Computed values

Calculations on the (101) surface of SrLa3Zn2 [P4/mmm] (10.9 Å film) with HSE (remark: doubtful: it includes the strain energy of another functional's geometry) yield a surface formation energy of 0.78 J m⁻². Calculations on a neutral Cd-on-Zn antisite (site 3 of 5) in Cd3Zn5S5Se3 [Cm] (32-atom cell, from the pure elements) with r²SCAN+D3(BJ)-ATM yield a formation energy E_f of 0.33 eV. Calculations on the (110) surface of ZnMg2O3 [Cmc2_1, #36] (9.8 Å film) with HLE17 yield a VBM depth below vacuum of 7.30 eV. With HSE, we obtain for Pd2V2C [R-3m, #166] a calculated Eg of 0.00 eV. With HSE, we obtain for the (110) surface of Rh4MnHf5 [P4/mmm, #123] (6.8 Å film) a calculated Eg of 0.00 eV. With GGA-PBEsol, we obtain for the (010) surface of In2PdLa2 [C2/m, #12] (8.0 Å film) a density of states N(E) averaged over approximately EF ± 0.2 eV of 0.875 states/eV per atom. With HSE, we obtain for ordered ZnS0.25Se0.75 [I-42m, #121] a calculated max. energy gap near EF of 2.624 eV and a calculated ε(lowest unoccupied) − ε(highest occupied) of 2.624 eV. Calculations on the (100) surface of Ga2Zn2Mn3 [C2/m, #12] (4.5 Å film) with GGA-PBEsol (remark: doubtful) yield a spin polarization ratio near the Fermi energy of -28.90 %. Calculations on Ni2BaP2O8 [R-3, #148] with r²SCAN yield an enthalpy of formation of -2.40 eV/atom. Calculations on a Te(i)⁰ center in InMnAgTe3 [P1, #1] (36-atom cell) with DFT-LDA yield a total spin magnetic moment of the cell of 0.000 μ_B and a largest atomic spin magnetic moment of 4.584 μ_B. Calculations on Hg substituting for B in BaSb2B2O7 [R32] (1 in 6) with DSH (remark: doubtful) yield a calculated max. energy gap near EF of 2.280 eV. With PBEsol+SOC, we obtain for Co2KSe2 [I4/mmm, #139] a calculated Eg of 0.00 eV. Calculations on an As(Te) center (site 1 of 7) in ordered WS0.25Te1.75 [P3m1, #156] (1 in 28) with vdW-DF2 (remark: doubtful: it includes the strain energy of another functional's geometry) yield a substitutional energy of 0.47 eV. Calculations on NaLi2LaP2 [P-3m1] with GGA-PBEsol yield a bulk modulus of 53 GPa. Calculations on a Si(Te) center in stannite SnHgCu2Te4 (1 in 16) with HSE yield a calculated ε(lowest unoccupied) − ε(highest occupied) of 0.000 eV. Calculations on the (10-10) surface of GaZr2 [P6_3/mmc, #194] (4.2 Å film) with GGA-PBEsol yield a surface formation energy of 2.03 J m⁻².